First-principles data

When solid Y(C13H28N3)3 (C13H28N3 has SMILES CC(C)N=C([N-]C(C)C)N(C(C)C)C(C)C) (molecular solid, P21/c, 4 f.u. per primitive cell, assumed isostructural with the cerium analogue) is calculated with rev-vdW-DF2, the d_avg(Y–N) is 2.386 Å, the smallest intermolecular H–H separation is 2.09 Å, the closest intermolecular C···H contact is 2.77 Å and the smallest intermolecular C–C separation is 3.45 Å.